Simulation summary

Q: What does LAK on r²SCAN geometries give for an O atom (bonded to 1 In, 1 Ga and 2 Zn; 3.43 Å from the defect) at interstitial H (charge +1; as a hydroxyl; nearest metals Ga at 2.4 Å, Zn at 2.4 Å, Zn at 2.7 Å, In at 3.0 Å and In at 3.2 Å) in amorphous mixed oxide of indium, gallium and zinc in the atomic proportions 3:1:1 (remark: such values missed their lab check; a learned potential made the glass)?
A: The C_Q(¹⁷O) is -1.80 MHz.

Task: estimate the HSE06 on r²SCAN geometries result for an O atom (bonded to 2 Ga and 1 Zn; to 1 In, 2 Ga and 1 Zn without the defect; 3.15 Å from the defect) at an O vacancy holding one H (charge -1; as H on metal; the missing O was bonded to 2 In and 2 Ga; nearest metals Ga at 1.6 Å, In at 2.1 Å, Ga at 2.2 Å, In at 2.8 Å and Zn at 3.4 Å) in amorphous mixed oxide of indium, gallium and zinc in the atomic proportions 3:2:1 (remark: such values missed their lab check; a learned potential made the glass; it may ionize in a larger cell; metals trap two of the electrons, and in HSE06 such forms are almost never as stable as charge +1; the sign means little, as η is near 1).
Answer: C_Q(¹⁷O) 3.77 MHz

Task: estimate the DFT-r2SCAN result for an O atom (bonded to 2 In and 1 Ga; 2.96 Å from the defect) at an O vacancy (charge +2; the missing O was bonded to 1 In and 2 Ga; nearest metals In at 2.4 Å, Ga at 2.5 Å, Ga at 2.6 Å, Ga at 2.8 Å and Ga at 3.2 Å) in amorphous oxide of In and Ga in the atomic ratio 1:2 (remark: such values missed their lab check; a learned potential made the glass; includes a lasting rearrangement of the glass).
Answer: C_Q(¹⁷O) 6.03 MHz and EFG asymmetry parameter η 0.30

Task: estimate the HSE06 on r²SCAN geometries result for an O atom (bonded to 2 Ga and 1 Zn; 3.43 Å from the defect) at an O vacancy (charge 0; the missing O was bonded to 1 In and 3 Ga; nearest metals Ga at 1.4 Å, In at 2.0 Å, Ga at 2.3 Å, Ga at 2.6 Å and Ga at 3.5 Å) in amorphous In-Ga-Zn oxide (In:Ga:Zn = 1:2:1) (remark: such values missed their lab check; a learned potential made the glass).
Answer: C_Q(¹⁷O) 4.87 MHz

Q: What does DFT-r2SCAN give for an O atom (bonded to 1 Ga and 2 Zn; 3.01 Å from the defect) at interstitial H (charge +1; as a hydroxyl; nearest metals Zn at 2.4 Å, In at 2.5 Å, Zn at 2.6 Å, Ga at 2.8 Å and Zn at 3.5 Å) in amorphous mixed oxide of indium, gallium and zinc in the atomic proportions 1:3:2 (remark: such values missed their lab check; a learned potential made the glass)?
A: The C_Q(¹⁷O) is 4.71 MHz and the EFG asymmetry parameter η is 0.42.

Q: What does HSE06 on r²SCAN geometries give for an O atom (bonded to 3 Ga; 3.54 Å from the defect) at interstitial H (charge +1; as a hydroxyl; nearest metals Ga at 2.5 Å, Ga at 2.6 Å, Ga at 3.1 Å, Ga at 3.4 Å and Ga at 3.5 Å) in amorphous oxide of Ga and Zn in the atomic ratio 5:1 (remark: such values missed their lab check; a learned potential made the glass)?
A: The C_Q(¹⁷O) is 5.97 MHz.

Q: What does DFT-r2SCAN give for an O atom (bonded to 3 Ga; 3.16 Å from the defect) at an O vacancy holding one H (charge +1; as H on metal; the missing O was bonded to 4 Ga; nearest metals Ga at 1.9 Å, Ga at 2.2 Å, Ga at 2.3 Å, Ga at 2.5 Å and Ga at 3.3 Å) in amorphous oxide of In and Ga in the atomic ratio 1:5 (remark: such values missed their lab check; a learned potential made the glass)?
A: The C_Q(¹⁷O) is 4.32 MHz and the EFG asymmetry parameter η is 0.53.

Q: What does DFT-r2SCAN give for an O atom (bonded to 2 Ga and 1 Zn; 3.43 Å from the defect) at an O vacancy (charge +2; the missing O was bonded to 2 Ga and 1 Zn; nearest metals Ga at 1.8 Å, Zn at 2.3 Å, Ga at 2.4 Å, Ga at 3.1 Å and Ga at 3.1 Å) in amorphous oxide of Ga and Zn in the atomic ratio 2:1 (remark: such values missed their lab check; a learned potential made the glass)?
A: The C_Q(¹⁷O) is 5.05 MHz and the EFG asymmetry parameter η is 0.48.

Q: What does DFT-r2SCAN give for an O atom (bonded to 2 In and 1 Ga; 2.58 Å from the defect) at an O vacancy with one H 2.7 Å away (charge -1; as H on metal; the missing O was bonded to 1 In and 3 Zn; the metals nearest to the vacant site are In at 1.4 Å, Zn at 2.2 Å, Zn at 2.4 Å, Zn at 3.0 Å and In at 3.2 Å) in glassy InGaZnO$_4$ (remark: such values missed their lab check; a learned potential made the glass; metals trap two of the electrons, and in HSE06 such forms are almost never as stable as charge +1; includes a lasting rearrangement of the glass)?
A: The C_Q(¹⁷O) is 3.54 MHz and the EFG asymmetry parameter η is 0.65.

Q: What does LAK on r²SCAN geometries give for an O atom (bonded to 4 Zn; 2.96 Å from the defect) at an O vacancy (charge +2; the missing O was bonded to 4 Zn; nearest metals Zn at 1.9 Å, Zn at 2.1 Å, Zn at 2.4 Å, Zn at 3.0 Å and Zn at 3.3 Å) in amorphous Ga-Zn oxide (Ga:Zn = 1:2) (remark: such values missed their lab check; a learned potential made the glass; the sign means little, as η is near 1)?
A: The C_Q(¹⁷O) is -0.69 MHz.

Task: estimate the HSE06 on r²SCAN geometries result for an O atom (bonded to 4 Zn; 3.04 Å from the defect) at interstitial H (charge -1; as a hydroxyl; nearest metals Zn at 2.5 Å, Zn at 2.6 Å, Zn at 2.7 Å, Zn at 2.8 Å and Zn at 2.9 Å) in amorphous oxide of In and Zn in the atomic ratio 1:2 (remark: such values missed their lab check; a learned potential made the glass; it may ionize in a larger cell; metals trap two of the electrons, and in HSE06 such forms are almost never as stable as charge +1; includes a lasting rearrangement of the glass).
Answer: C_Q(¹⁷O) 2.96 MHz

Q: What does DFT-r2SCAN give for an O atom (bonded to 2 In and 1 Zn; 2.99 Å from the defect) at an O vacancy holding one H (charge -1; as H on metal; the missing O was bonded to 3 In; nearest metals In at 2.1 Å, In at 2.6 Å, In at 2.6 Å, Ga at 2.6 Å and Ga at 3.1 Å) in amorphous mixed oxide of indium, gallium and zinc in the atomic proportions 2:1:3 (remark: such values missed their lab check; a learned potential made the glass; the structure isn't a minimum in HSE06; it may ionize in a larger cell; metals trap two of the electrons, and in HSE06 such forms are almost never as stable as charge +1)?
A: The C_Q(¹⁷O) is 5.15 MHz and the EFG asymmetry parameter η is 0.25.

Task: estimate the DFT-r2SCAN result for an O atom (bonded to 3 In and 1 Zn; 3.19 Å from the defect) at an O vacancy with one H 3.3 Å away (charge -1; as H on metal; the missing O was bonded to 3 In and 1 Zn; the metals nearest to the vacant site are In at 1.7 Å, In at 2.1 Å, In at 2.5 Å, In at 2.7 Å and Zn at 3.7 Å) in amorphous mixed oxide of indium, gallium and zinc in the atomic proportions 3:1:2 (remark: such values missed their lab check; a learned potential made the glass; it may ionize in a larger cell; metals trap two of the electrons, and in HSE06 such forms are almost never as stable as charge +1).
Answer: C_Q(¹⁷O) 2.27 MHz and EFG asymmetry parameter η 0.76

Q: What does DFT-r2SCAN give for an O atom (bonded to 4 In; 3.41 Å from the defect) at an O vacancy (charge 0; the missing O was bonded to 2 In and 1 Ga; nearest metals Ga at 1.6 Å, In at 1.9 Å, In at 2.6 Å, Ga at 3.1 Å and In at 3.6 Å) in amorphous In-Ga oxide (In:Ga = 2:1) (remark: such values missed their lab check; a learned potential made the glass)?
A: The C_Q(¹⁷O) is 1.51 MHz and the EFG asymmetry parameter η is 0.69.

Task: estimate the DFT-r2SCAN result for an O atom (neighbours In at 2.03 Å (which has 5 O), In at 2.11 Å (5 O), In at 2.19 Å (4 O); 2.59 Å from the defect) at an O vacancy (charge +2; the missing O was bonded to 3 In; nearest metals In at 2.3 Å, In at 2.5 Å, In at 2.8 Å, In at 3.0 Å and In at 3.1 Å) in amorphous mixed oxide of indium, gallium and zinc in the atomic proportions 4:1:1 (remark: such values missed their lab check; a learned potential made the glass).
Answer: C_Q(¹⁷O) 4.82 MHz and EFG asymmetry parameter η 0.47

Q: What does DFT-r2SCAN give for an O atom (bonded to 4 In; 2.45 Å from the defect) at interstitial H (charge -1; as H on metal; nearest metals Zn at 1.7 Å, In at 1.9 Å, In at 2.3 Å, In at 3.1 Å and In at 3.4 Å) in amorphous oxide of In and Zn in the atomic ratio 5:1 (remark: such values missed their lab check; a learned potential made the glass; usually not the lowest form at this charge)?
A: The C_Q(¹⁷O) is 2.51 MHz and the EFG asymmetry parameter η is 0.46.